Computed values

We ran r²SCAN on Ag on Co's site in fluorite-type CoSi2 (Fm-3m) (remark: not checked against measurements) and found that its principal value of the isotropic elastic dipole tensor, P (positive = expansive) is 14.4 eV.